Calculated properties

Q: What does PBEsol ΔSCF on r²SCAN geometries give for the C-C pair (CO–CO) in α-aluminum(III) oxide (charge -2, atom: Al with 3 O at 1.83 to 1.92 Å and 2 C at 1.86 to 1.93 Å, 1.9 Å from the defect) (remark: such values missed their lab check, which had only other elements)?
A: The Al 2p binding energy shift with respect to the pristine bulk is -2.70 eV.